Simulation summary

At the HSE12s level, Y4BiTe3 (space group I4/mmm) shows a calculated E_gap of 0.0 eV.
At the HSE06 level, La2Rh5B4 (space group Fmmm) shows a calculated E_gap of 0.0 eV.